Computed values

ZB GaAs, Be(Ga)–V(As) complex, spin state with total moment 0 μB for defect charge +2 and 1 μB for defect charge +1 by r2SCAN (remark: one charge is never the lowest (negative U)) → ΔQ in the one-dimensional configuration coordinate diagram (+2/+1) 5.11 amu^½ Å, largest atom displacement on changing charge state, +2/+1 0.34 Å
monoclinic HfO2, Ca(Hf)–H(i) complex, spin state with total moment 1 μB for defect charge +2 and 0 μB for defect charge +1 by HISS (remark: the same atoms are lower as another defect) → ΔQ in the one-dimensional configuration coordinate diagram (+2/+1) 3.60 amu^½ Å, largest atom displacement on changing charge state, +2/+1 0.15 Å
hexagonal GaN, As(N)–F(N) complex, spin state with total moment 0 μB for defect charge +2 and 1 μB for defect charge +1, metastable form of the defect at charge +2 by HSE06 (remark: one charge is never the lowest (negative U)) → ΔQ in the one-dimensional configuration coordinate diagram (+2/+1) 4.42 amu^½ Å, largest atom displacement on changing charge state, +2/+1 0.59 Å
4H-SiC, C(Si)–Cl(C) complex, C_h–Si_k site pair, total magnetization 1 μ_B (q = 0) and 0 μ_B (q = -1) by HSE06 (remark: the same atoms are lower as another defect; depends on the cell's size) → ΔQ in the one-dimensional configuration coordinate diagram (0/-1) 1.04 amu^½ Å, largest atom displacement on changing charge state, 0/-1 0.14 Å
monoclinic Ga2O3, N(O)–V(O) complex, 4-fold Ga-coordinated O site (mean distance 2.01 Å) and 3-fold Ga-coordinated O site (mean distance 1.87 Å), total magnetic moment 0 μB for q = +3 and 1 μB for q = +2 by r2SCAN (remark: the pair isn't bound at some charges; one charge would lose its carrier to a band) → ΔQ in the one-dimensional configuration coordinate diagram (+3/+2) 4.05 amu^½ Å, largest atom displacement on changing charge state, +3/+2 0.57 Å
rutile GeO2 in P42/mnm, no. 136, Ga(Ge) defect, spin state with total moment 1 μB for defect charge 0 and 0 μB for defect charge -1 by HSE06 → ΔQ in the one-dimensional configuration coordinate diagram (0/-1) 2.18 amu^½ Å, largest atom displacement on changing charge state, 0/-1 0.16 Å
m-ZrO2, Cu(Zr) defect, spin state with total moment 1 μB for defect charge -2 and 0 μB for defect charge -3 by HISS → ΔQ in the one-dimensional configuration coordinate diagram (-2/-3) 2.37 amu^½ Å, largest atom displacement on changing charge state, -2/-3 0.28 Å
C in Fd-3m, Y on C's site, net spin 1 μB at charge +2 and 0 μB at charge +1 by HISS (remark: may be a broken-symmetry spin state; the spin is unsure) → ΔQ in the one-dimensional configuration coordinate diagram (+2/+1) 2.40 amu^½ Å, largest atom displacement on changing charge state, +2/+1 0.23 Å
diamond cubic Si in Fd-3m, no. 227, Zn(Si)–Zn(Si) complex, spin state with total moment 1 μB for defect charge -1 and 0 μB for defect charge -2 by DD-r2SCAN → ΔQ in the one-dimensional configuration coordinate diagram (-1/-2) 0.90 amu^½ Å, largest atom displacement on changing charge state, -1/-2 0.05 Å